{"compound": "RbYSi2O6", "space_group": "C2/c", "method": "r²SCAN", "mean Bader basin volume (Rb) [Å³]": 21.8, "mean Bader basin volume (Y) [Å³]": 12.5, "mean Bader basin volume (Si) [Å³]": 2.9, "mean Bader basin volume (O) [Å³]": 15.9}
{"compound": "Pt4Ir", "space_group": "I4/m", "method": "r²SCAN", "mean Bader basin volume (Ir) [Å³]": 14.8, "mean Bader basin volume (Pt) [Å³]": 15.1}
{"compound": "FrCm2Cl8", "space_group": "Cmmm", "method": "r2SCAN+rVV10", "mean Bader basin volume (Fr) [Å³]": 41.6, "mean Bader basin volume (Cm) [Å³]": 18.2, "mean Bader basin volume (Cl) [Å³]": 28.9}
{"compound": "InRhY", "space_group": "Pnma", "method": "r²SCAN", "mean Bader basin volume (Y) [Å³]": 15.8, "mean Bader basin volume (Rh) [Å³]": 25.8, "mean Bader basin volume (In) [Å³]": 21.7}